Cd6SSe4Te(100) in C2, thickness t = 19.4 Å | PBEsol | E_vac − E_CBM 4.65 eV
Au2YMg(110) in P4/mmm, thickness t = 7.2 Å | PBEsol | average DOS within approximately ±0.2 eV of the Fermi level 0.579 states/eV per atom